Calculated properties

reaction Ru(EtCp)(dmpd)* → Ru(EtCp)* + dmpd* on Ru(10-15) precovered with 5.9 CO per nm², 1.69 nm² cell, dmpd: 2,4-dimethylpentadienyl by harmonic transition-state theory on RPBE//rev-vdW-DF2 (remark: the barrier may be too high, as the path starts above the reactants' lowest state; only an estimate, as no saddle converged; may be too fast, as any rise to the separated fragments isn't counted; the reactant is unbound in this method, so this means little) → log10 kf(200 °C) in s⁻¹ 13.0, log10 kf(300 °C) in s⁻¹ 13.1, log10 kf(400 °C) in s⁻¹ 13.1
reaction TaCp2* → Ta(Cp)* + (Cp)* on N-terminated ε-TaN(10-11) by harmonic transition-state theory on rev-vdW-DF2 (remark: this method missed its lab check on barriers; only an estimate, as no saddle converged) → log10 kf(200 °C) in s⁻¹ 3.3, log10 kf(300 °C) in s⁻¹ 5.1, log10 kf(400 °C) in s⁻¹ 6.3, log10 of the reverse rate constant in s⁻¹ at 300 °C, per site at unit coverages 2.1
reaction Al(hfac)Cl2* → Al(hfac)Cl* + Cl* on Al/Cu-terminated θ-CuAl2(101), hfac: hexafluoroacetylacetonate by harmonic transition-state theory on optB88-vdW//rev-vdW-DF2 (remark: the same calculation in rev-vdW-DF2 missed its lab check on barriers; the surface itself rearranges; an earlier saddle may be higher) → log10 kf(200 °C) in s⁻¹ 9.2, log10 kf(300 °C) in s⁻¹ 9.8, log10 kf(400 °C) in s⁻¹ 10.2
reaction Si2H6* + Cl* → SiH3SiH2* + HCl* on Si-terminated MnP-type RhSi(011) (axes b < a < c) precovered with 8.8 Cl per nm², periodic surface cell of 1.58 square nanometres by harmonic transition-state theory on r²SCAN+rVV10//rev-vdW-DF2 (remark: the same calculation in rev-vdW-DF2 missed its lab check on clean surfaces' barriers; an adsorbed state may be short-lived; a lower minimum lies just before the saddle; DFT didn't follow the whole path) → common logarithm of the rate constant of the forward reaction in s⁻¹ per site, at 200 °C and unit coverages 4.5, common logarithm of the rate constant of the forward reaction in s⁻¹ per site, at 300 °C and unit coverages 5.5, common logarithm of the rate constant of the forward reaction in s⁻¹ per site, at 400 °C and unit coverages 6.3
reaction AlCpCl2* → AlCl2* + (Cp)* on Al-terminated D023-ZrAl3(110) by harmonic transition-state theory on rev-vdW-DF2 (remark: this method missed its lab check on barriers) → log10 kf(200 °C) in s⁻¹ 9.4, log10 kf(300 °C) in s⁻¹ 10.0, log10 kf(400 °C) in s⁻¹ 10.5, log10 of the reverse rate constant in s⁻¹ at 300 °C, per site at unit coverages 10.5, log10 of the fraction of gas-phase collisions with the surface that lead to reaction at 300 °C 0.0
the reaction Sc(N(CH3)2)3* + H* → Sc(N(CH3)2)2* + HN(CH3)2* on Sc/Si-terminated ScSi(010) (axes c < a < b) by harmonic transition-state theory on r²SCAN+rVV10//rev-vdW-DF2 (remark: the same calculation in rev-vdW-DF2 missed its lab check on barriers; the saddle is only one stage's, and another may be higher; DFT didn't follow the whole path) → common logarithm of the rate constant of the forward reaction in s⁻¹ per site, at 200 °C and unit coverages -7.9, common logarithm of the rate constant of the forward reaction in s⁻¹ per site, at 300 °C and unit coverages -4.3, common logarithm of the rate constant of the forward reaction in s⁻¹ per site, at 400 °C and unit coverages -1.8, log10 of the reverse rate constant in s⁻¹ at 300 °C, per site at unit coverages 6.9
SiH3CH3(ads) → SiH2CH3(ads) + H(ads) on Si-terminated NiSi2(111), CO-precovered at 7.8 nm⁻², periodic surface cell of 1.15 square nanometres by harmonic transition-state theory on rev-vdW-DF2 (remark: this method missed its lab check on clean surfaces' barriers; an adsorbed state may be short-lived; the layer has a lower arrangement that the search missed; the surface itself rearranges; the layer is metastable) → log10 kf(200 °C) in s⁻¹ 6.4, log10 kf(300 °C) in s⁻¹ 7.3, log10 kf(400 °C) in s⁻¹ 7.9
CH3CH(CH3)O ligand dissociation Ti(CH3CH(CH3)O)4* → Ti(CH3CH(CH3)O)3* + CH3CH(CH3)O* on the Si-terminated (111) surface of C54 TiSi2 at an Cl precoverage of 7.7 nm⁻², periodic surface cell of 1.82 square nanometres by harmonic transition-state theory on rev-vdW-DF2 (remark: this method missed its lab check on clean surfaces' barriers; the surface itself rearranges; an adsorbed state may be short-lived; the layer rearranges into a higher form than its reference, and a lower one may exist; may include a further rebuilding of the surface; may be too fast, as any rise to the separated fragments isn't counted) → log10 kf(200 °C) in s⁻¹ -1.9, log10 kf(300 °C) in s⁻¹ -0.3, log10 kf(400 °C) in s⁻¹ 0.8
CHNH* ⟶ CH* + NH* on Al/Ni-terminated NiAl(110) with an Al(CH3) areal density of 5.3 per nm², periodic surface cell of 0.94 square nanometres by harmonic transition-state theory on optB88-vdW//rev-vdW-DF2 (remark: the same calculation in rev-vdW-DF2 missed its lab check on clean surfaces' barriers) → log10 kf(200 °C) in s⁻¹ 0.5, log10 kf(300 °C) in s⁻¹ 2.7, log10 kf(400 °C) in s⁻¹ 4.3
reaction Ti(CH3)2Cp2* → Ti(CH3)2(Cp)* + (Cp)* on Si-terminated TiSi(210) (axes b < c < a) by harmonic transition-state theory on r²SCAN+rVV10//rev-vdW-DF2 (remark: the same calculation in rev-vdW-DF2 missed its lab check on barriers; DFT didn't follow the whole path; the saddle is mainly another motion than the bond's breaking) → log10 kf(200 °C) in s⁻¹ -1.3, log10 kf(300 °C) in s⁻¹ 1.2, log10 kf(400 °C) in s⁻¹ 3.0, log10 of the reverse rate constant in s⁻¹ at 300 °C, per site at unit coverages -7.6, log10 of the fraction of gas-phase collisions with the surface that lead to reaction at 300 °C -7.0
dissociation of adsorbed N2 into 2 adsorbed N atoms on Si/Ti-terminated Ti5Si3(0001) by harmonic transition-state theory on r²SCAN+rVV10//rev-vdW-DF2 (remark: the same calculation in rev-vdW-DF2 missed its lab check on barriers; run without spin, with rev-vdW-DF2's change with spin added; the program warned about an electronic state) → log10 kf(200 °C) in s⁻¹ 5.5, log10 kf(300 °C) in s⁻¹ 6.9, log10 kf(400 °C) in s⁻¹ 7.8, log10 of the fraction of gas-phase collisions with the surface that lead to reaction at 300 °C 0.0
cleavage of NH2* into NH* and H* on CsCl-structured RuSi(110) with Ru/Si termination and 14.4 preadsorbed Si per nm², periodic surface cell of 0.97 square nanometres by harmonic transition-state theory on r²SCAN+rVV10//rev-vdW-DF2 (remark: the same calculation in rev-vdW-DF2 missed its lab check on clean surfaces' barriers; the surface itself rearranges) → log10 kf(200 °C) in s⁻¹ 7.9, log10 kf(300 °C) in s⁻¹ 8.5, log10 kf(400 °C) in s⁻¹ 8.9, log10 of the reverse rate constant in s⁻¹ at 300 °C, per site at unit coverages 5.6